Calculated properties

compound & case & theory & remark & result \\
\hline
H2 as a molecular interstitial in an amorphous oxide with cation composition Ga:Zn = 5:1 & average over sites adjacent to voids & r2SCAN + transition-state theory & a learned potential made the glass; not checked against measurements & common logarithm of the H2 → M–H + hydroxyl hop rate per second over the lowest barrier, q = 0, 100 °C 0.5 \\
interstitial H in amorphous In-Ga-Zn oxide (In:Ga:Zn = 1:3:2) & mean over sites & HISS + transition-state theory with r2SCAN prefactors & a learned potential made the glass; not checked against measurements; in r2SCAN it would probably ionise first at some sites; leaves out hops that are too fast for the theory, which lowers the mean & log10(rate/s⁻¹) at T = 400 °C, metal-bound H hopping to another metal by the lowest-barrier path, charge -1 6.4 \\
an O vacancy holding two H in amorphous In-Ga oxide (In:Ga = 1:2) & mean over sites & HISS + transition-state theory with r2SCAN prefactors & a learned potential made the glass; not checked against measurements; only 4 of 8 sites gave a value; a larger cell would probably lower r2SCAN's barrier at some sites & log10(Γ/s⁻¹) of the minimum-barrier 2 H(metal) → H(metal) + hydroxyl transition, q = 0, T = 100 °C -2.5; log10(Γ/s⁻¹) of the minimum-barrier 2 H(metal) → H(metal) + hydroxyl transition, q = 0, T = 250 °C 2.0; log10(Γ/s⁻¹) of the minimum-barrier 2 H(metal) → H(metal) + hydroxyl transition, q = 0, T = 400 °C 4.5 \\
an O vacancy holding one H in amorphous In2O3 (in cells of 150 atoms) & mean over sites & HSE06 (relaxed in HSE06) + transition-state theory with r2SCAN prefactors & a learned potential made the glass; not checked against measurements; in r2SCAN it would probably ionise first at most sites & log10(rate/s⁻¹) at T = 100 °C, metal-bound H hopping to another metal by the lowest-barrier path, charge +1 -3.6; log10(rate/s⁻¹) at T = 250 °C, metal-bound H hopping to another metal by the lowest-barrier path, charge +1 1.2; log10(rate/s⁻¹) at T = 400 °C, metal-bound H hopping to another metal by the lowest-barrier path, charge +1 3.8 \\